Calculated properties

amorphous InGaZnO4 cooled from the melt at 270 K/ps, O atom (bonded to 1 In, 1 Ga and 1 Zn; 2.52 Å from the defect) at interstitial H (charge -1; as H on metal; nearest metals In at 1.8 Å, Zn at 2.0 Å, Zn at 2.5 Å, Ga at 3.2 Å and Zn at 3.2 Å) by HSE06 on r2SCAN geometries (remark: such values missed their lab check; a learned potential made the glass; usually not the lowest form at this charge; includes a lasting rearrangement of the glass) → C_Q(¹⁷O) 6.39 MHz